Simulation summary

Compound & Symmetry & Theory & Volume per atom [Å^3/atom] \\
\hline
tetragonal SnAu$_{2}$MgCa & I-4m2 & r2SCAN & 23.0 \\
monoclinic ZnCdBeTe$_{2}$Se & C2 & r2SCAN & 26.5 \\